Simulation summary

PBE+D3(BJ) predicts that ReW3S4Se4 (space group P-6m2, hexagonal) has a ρ_calc of 8.791 g/cc, a mean distance to the closest neighbouring atom of 2.457 angstrom, a unit-cell edge length a of 3.234 angstrom, a c of 24.65 angstrom and an average nearest-neighbor distance at the 6-coordinate W site of 2.492 angstrom.